crystal & case & functional & remark & E$_{b}$ relative to isolated H and F atoms (positive if bound), charge state q = 0 before and after binding [eV] & binding energy (positive if bound) relative to a free H atom and a free F atom (Fermi level at the VBM of Si) [eV] & binding energy (positive if bound) relative to a free H atom and a free F atom (Fermi level at mid-gap of Si) [eV] & binding energy (positive if bound) relative to a free H atom and a free F atom (Fermi level at the CBM of Si) [eV] \\
\hline
regular Si-Si bond with added H and F near the interface of SiO2 on Si(001) (model 3) & 1.6 Å into the Si from interface 1 & HISS & one site in one model; its depth differs with its charge; not checked against measurements & 6.89 & 6.89 & 6.89 & 6.89 \\